{"formula": "ScGaN2", "sg": "Pmc21", "case": "gap: HSE06, wavelength: 589, thickness: 500", "xc": "r2SCAN with independent particles and HSE06's gap, at 589 nm", "refractive index n at 589 nm (below the direct band gap)": 2.44, "birefringence at 589 nm (if below the direct band gap)": 0.035}
{"formula": "Ba2SrTeO6", "sg": "C2/m", "xc": "r2SCAN with the gap of HSE06, with independent particles", "k (film, λ = 193 nm)": 0.16, "n (film, λ = 193 nm)": 2.40}
{"formula": "AgCuZnSiTe4", "sg": "I-4", "case": "temperature: 300", "xc": "Boltzmann equation in r2SCAN+rVV10", "r²SCAN+rVV10 κl,avg at room temperature [W m-1 K-1]": 3.3, "κ_lat along the lowest-conductivity axis (T = 300 K, BTE, r²SCAN) [W m-1 K-1]": 3.09, "κL,max/κL,min at room temperature (r2SCAN, BTE)": 1.10, "average relative linewidth ⟨Γ/ω⟩ at room temperature from the r2SCAN phonon Boltzmann equation [%]": 1.80, "relative coherence contribution to the lattice thermal conductivity at room temperature (BTE, r2SCAN) [%]": 3.00}
{"formula": "SrCd4O5", "sg": "I4/m", "xc": "r²SCAN", "volume [A^3/atom]": 13.8}